AlB$_{2}$N$_{3}$ (No. 119) (ε$_{biax}$ = -1.6% in the (001) plane) was studied in revPBE (remark: doubtful), where its hole conductivity effective mass (directional harmonic mean) equals 0.778 m_e.